We ran LAK on tetragonal Ga₂Te₅ (gallium telluride) (I4/m) and found that its average volume per atom is 35.7 Å^3/atom.
When trigonal ScInGa₂O₆ (scandium indium gallium oxide) (P-3m1) (+1% biaxial strain in the (0001) plane) is calculated with DFT (PBEsol), the lattice strain Δd/d_0 of the (0001) planes is -0.988 %.
When InBP2 (P-4m2) is calculated with DFT (PBE), the average volume per atom is 18.1 Å^3/atom.
When trigonal SnPt₂Se₆ (tin platinum selenide) (P-3m1) is calculated with DFT-LDA, the density of electronic states g(E) within roughly 0.2 eV on either side of the Fermi level is 0.135 states/eV per atom.
When orthorhombic NbVO₄ (niobium vanadium oxide) (Cmmm) is calculated with DFT (PBE), the enthalpy of formation is -2.51 eV/atom.
We ran MACE-MPA-0+D3(BJ) (machine-learned potential) on tetragonal CaAl₂ZrO₆ (calcium aluminum zirconium oxide) (P4/mmm) and found that its enthalpy of formation is -3.15 eV/atom.
When cubic TaO₂ (tantalum oxide) (Pa-3) is calculated with DFT-LDA, the density is 11.36 g/cm³, the mean nearest-neighbour (NN) spacing is 2.041 Å, the cell length a is 4.993 Å and the mean Ta-site bond distance (CN = 6) is 2.041 Å. In the lab, TaO2 (tetragonal, P42/mnm) shows a density of 10 g/cm³ (298 K).
We ran HSE06@PBE on tetragonal ordered W₀.₅Mo₀.₅O₃ (I4/mmm) and found that its calculated band-gap energy is 1.83 eV.
We ran EAM (force field) on tetragonal Co-Ag-Cu-Al compound CoAgCuAl (I-4m2) and found that its average volume per atom is 14.4 Å^3/atom.
When SnSi3CGe3 (Pmm2) is calculated with DFT (r2SCAN), the calculated lowest direct band-gap energy E_dir is 0.298 eV.
When tetragonal Sn₄ZnSe₅ (tin zinc selenide) (I4/mmm) (at 6 GPa) is calculated with DFT (r2SCAN) (remark: doubtful), the density of electronic states g(E) within roughly 0.2 eV on either side of the Fermi level is 0.111 states/eV per atom.
When tetragonal Ru-Cu-Al compound RuCuAl₂ (P4/mmm) is calculated with PET-OMat-S (machine-learned potential) (remark: without LO-TO splitting), the ω_max(Γ) is 412 cm-1.
We ran DFT (r2SCAN) on cubic Sn₂ScTaO₆ (tin scandium tantalum oxide) (Fm-3m) (at 20 GPa) and found that its average volume per atom is 12.2 Å^3/atom.
When Cu is calculated with DFT-LDA, the elastic stiffness c44 is 98.49 GPa. Measurements on it find a C44 of 75.4 GPa (single crystal, 298 K, adiabatic).
We ran DFT (r2SCAN) on triclinic SnGeSi₄ (P-1) (-1.5% uniaxial strain along [010], other dimensions held) and found that its calculated band-gap energy is 0.59 eV.
We ran DFT (PBEsol) on thortveitite-type In₂Si₂O₇ (at 6 GPa) and found that its lowest zone-center optical phonon frequency (negative if imaginary) is 108.8 cm-1 and its direction-averaged optical dielectric constant is 3.431.
We ran HSE06@PBE on cubic BaZrO₃ and found that its calculated band-gap energy is 5.05 eV. Measurements on BaZrO3 (Pm-3m) find a band gap of 5.33 eV (cubic perovskite).
We ran DFT-LDA on a 2D sheet of Zr₂VWSe₈ (zirconium vanadium tungsten selenide) (remark: not the ground state; doubtful) and found that its maximum local spin moment is 1.015 μ_B.
When GeTaCSn (P3m1) (at 2 GPa) is calculated with revPBE, the density of electronic states g(E) within roughly 0.4 eV on either side of the Fermi level is 0.461 states/eV per atom.
We ran PET-OMat-S (machine-learned potential) on ThSi (P63/mmc) (+1.5% uniaxial strain along [0001]) and found that its E_strained − E_unstrained is 4.242 meV/atom and its σ_uniaxial (tensile > 0) is 2.636 GPa.
We ran PBE+D3(BJ) on tetragonal Cd₂HgBr₃I₃ (I-4m2) (at 2 GPa) and found that its average volume per atom is 30.8 Å^3/atom.
We ran HSE06@PBE on monoclinic Ga₆AlInP₈ (gallium aluminum indium phosphide) (Pm) and found that its calculated band-gap energy is 2.11 eV.
When orthorhombic Hf₂AlB₂ (hafnium aluminum boride) (Cmmm) is calculated with DFT (PBEsol), the enthalpy of formation is -0.74 eV/atom.
We ran DFT (r2SCAN) on trirutile Li₂CrF₆ and found that its maximum local spin moment is 1.980 μ_B.